We ran r2SCAN on sodium bismuth titanate (#146) and found that its depth of the self-trapped hole's level is 1.30 eV and its hole self-trapping energy is 0.561 eV.
We ran r2SCAN on scandium selenite (#176) and found that its depth of the self-trapped hole's level is 2.14 eV and its hole self-trapping energy is 0.823 eV.
When ilmenite-type magnesium metagermanate is calculated with r2SCAN, the depth of the self-trapped hole's level is 2.16 eV and the hole self-trapping energy is 0.81 eV.
When ilmenite magnesium metastannate is calculated with r2SCAN, the depth of the self-trapped hole's level is 1.81 eV, the hole self-trapping energy is 0.67 eV and the depth of the level of a hole self-trapped on O is 1.81 eV.
We ran r2SCAN on cesium hexafluorohafnate (#164) and found that its depth of the self-trapped hole's level is 4.71 eV and its hole self-trapping energy is 1.89 eV.
When dibarium trisilicate (#4) is calculated with r2SCAN, the depth of the self-trapped hole's level is 2.63 eV and the hole self-trapping energy is 1.182 eV.
We ran r2SCAN on O2RbSc (#194) and found that its depth of the self-trapped hole's level is 1.51 eV, its hole self-trapping energy is 0.49 eV and its depth of the level of a hole self-trapped on O is 1.51 eV.
We ran r2SCAN+rVV10 on CaB2N2H10 (C2) and found that its depth of the self-trapped hole's level is 2.19 eV and its hole self-trapping energy is 0.793 eV.
We ran r2SCAN on strontium arsenate (#166) and found that its depth of the self-trapped hole's level is 2.97 eV and its hole self-trapping energy is 1.14 eV.
We ran r2SCAN on AcCs3F6 (#14) and found that its depth of the self-trapped hole's level is 4.63 eV and its hole self-trapping energy is 1.627 eV.
When NH4PbI3 (Pnma) is calculated with r2SCAN+rVV10, the depth of the self-trapped hole's level is 0.95 eV and the hole self-trapping energy is 0.128 eV.
When Ca2Ge7O16 (P-4b2) is calculated with r2SCAN, the depth of the self-trapped hole's level is 2.43 eV and the hole self-trapping energy is 0.884 eV.
When bromotrifluoromethane (#36) is calculated with r2SCAN+rVV10, the depth of the self-trapped hole's level is 1.54 eV, the hole self-trapping energy is 0.49 eV and the hole hopping barrier is 0.05 eV.
We ran r2SCAN on AlGeO3 (#162) and found that its depth of the self-trapped hole's level is 1.15 eV and its hole self-trapping energy is 0.228 eV.
We ran r2SCAN on gallium iodate (#173) and found that its depth of the self-trapped hole's level is 2.04 eV and its hole self-trapping energy is 0.682 eV.
We ran r2SCAN on CeLiO3Rb (#63) and found that its depth of the self-trapped hole's level is 1.18 eV, its hole self-trapping energy is 0.40 eV and its depth of the level of a hole self-trapped on O is 1.18 eV.
We ran r2SCAN on scheelite erbium orthovanadate and found that its depth of the self-trapped hole's level is 1.06 eV and its hole self-trapping energy is 0.28 eV.
We ran r2SCAN on GeO8Pb6 (#186) and found that its depth of the self-trapped hole's level is 0.98 eV and its hole self-trapping energy is 0.373 eV.
When BBrMg2N2 (#15) is calculated with r2SCAN+rVV10, the depth of the self-trapped hole's level is 0.91 eV and the hole self-trapping energy is 0.292 eV.
When CeO5Te (#15) is calculated with r2SCAN, the depth of the self-trapped hole's level is 0.99 eV and the hole self-trapping energy is 0.24 eV.
When Al5O12Sc3 (#230) is calculated with r2SCAN, the depth of the self-trapped hole's level is 2.48 eV, the hole self-trapping energy is 0.82 eV and the depth of the level of a hole self-trapped on O is 2.48 eV.
We ran r2SCAN+rVV10 on cesium trifluoromethoxide (#14) and found that its depth of the self-trapped hole's level is 3.62 eV, its hole self-trapping energy is 1.77 eV and its hole hopping barrier is 0.654 eV.
When corundum-type Mg4Ta2O9 (P-3c1) is calculated with r2SCAN, the depth of the self-trapped hole's level is 2.28 eV and the hole self-trapping energy is 0.86 eV.
We ran r2SCAN on Mo2O9Zn3 (#11) and found that its depth of the self-trapped hole's level is 0.92 eV, its hole self-trapping energy is 0.36 eV and its depth of the level of a hole self-trapped on O is 0.00 eV.